compound	space group	system	functional	remark	result
PtSeTe	P3m1	(11-20) surface, 3.9 Å film	MACE-MPA-0 (machine-learned potential)	-	specific surface energy 0.41 J m-2
Ba2CuO3	Immm	neutral O vacancy (next to 2 Cu), 30-atom cell, from the pure elements	GGA-PBEsol	-	energy of formation 2.23 eV
Cs3RbH4	Pm-3m	-	GGA-PBEsol	-	enthalpy of formation -0.20 eV per atom
Re2AuAgO8	No. 82	-	GGA-PBEsol	-	electron effective mass m* 0.78 m_0
NbTaLi2O6	No. 146	-	r²SCAN	-	enthalpy of formation -2.88 eV per atom
WZrC2	No. 187	(11-20)-oriented surface, t_film = 6.1 Å	r²SCAN	doubtful	average DOS within approximately ±0.2 eV of the Fermi level 0.325 states/eV per atom
MoTaSe2Te2	No. 156	neutral vacant Se site (next to 3 Mo), 24 atoms per supercell	SCAN	-	average DOS within approximately ±0.4 eV of the Fermi level 0.478 states/eV per atom
Co3Ge2	P-6m2	(11-20) surface, 3.9 Å film	GGA-PBEsol	-	specific surface energy 1.61 J m-2
Sn2Si3C2Ge3	No. 1	-	r2SCAN+SOC	-	average DOS within approximately ±0.4 eV of the Fermi level 0.086 states/eV per atom
SnTiSr2O6	No. 87	neutral vacant Sr site, 30-atom supercell, referenced to the pure elements	GGA-PBE	doubtful: it includes the strain energy of another functional's geometry	energy of formation 9.05 eV
InSbSTe2	No. 160	Se dopant on a Te site (next to 3 Sb), 1 out of 14	DFT-LDA	doubtful: it includes the strain energy of another functional's geometry	substitution energy E_sub -0.14 eV
V3Ta3B4	No. 10	neutral vacant Ta site (12-fold site), 30-atom supercell, referenced to the pure elements	r2SCAN+SOC	doubtful: it includes the strain energy of another functional's geometry	energy of formation 3.60 eV
ordered W0.25Mo0.75	No. 166	(0001)-oriented surface, t_film = 3.7 Å	GGA-PBE	-	specific surface energy 3.12 J m-2
Al2Sc5N7	No. 12	neutral Al antisite on the Sc site (site 3 of 3), 42-atom supercell, referenced to the pure elements	BLYP	doubtful: it includes the strain energy of another functional's geometry	energy of formation 1.50 eV
ZnHg2Cd2S5	No. 44	-	GGA-PBEsol	-	bulk modulus B_0 64 GPa
Al5In2	No. 12	(100)-oriented surface, t_film = 4.5 Å	GGA-PBE	doubtful	average DOS within approximately ±0.2 eV of the Fermi level 0.528 states/eV per atom
GaSb	No. 119	-	PET-OMat-S (machine-learned potential)	-	average volume per atom 24.2 Å3/atom
AlScCTe	No. 160	neutral vacant Al site, 28-atom supercell, referenced to the pure elements	GGA-PBE	doubtful: it includes the strain energy of another functional's geometry	energy of formation 3.12 eV
AlN	-	neutral vacant Al site, 36-atom supercell at -0.5% (0001) epitaxial strain	GGA-PBEsol	-	total spin magnetic moment of the cell 3.001 μ_B; maximum atom-resolved spin moment 0.415 μ_B
PbYPS	No. 123	(110)-oriented surface, t_film = 11.6 Å	GGA-PBEsol	doubtful: it includes the strain energy of another functional's geometry	specific surface energy 0.54 J m-2
Ga4InAlP4As2	No. 8	(010)-oriented surface, t_film = 11.9 Å	GGA-PBEsol	-	average nearest-neighbour interatomic distance 2.376 Å; slab thickness between the outermost nuclei 10.67 Å; minimum interatomic distance 2.334 Å
In2SrP2	No. 194	(11-20)-oriented surface, t_film = 4.1 Å	GGA-PBE	-	calculated E_gap 0.71 eV
ZrSeS2	-	Hf substituting for Zr (next to 4 S and 4 Se) in a sheet, 1 in 8	GGA-PBEsol	doubtful	EA 4.84 eV
1T'-MoTe2	-	Bi dopant on a Te site (site 2 of 4), 6.25% Bi doping	DFT-LDA	-	average DOS within approximately ±0.4 eV of the Fermi level 0.390 states/eV per atom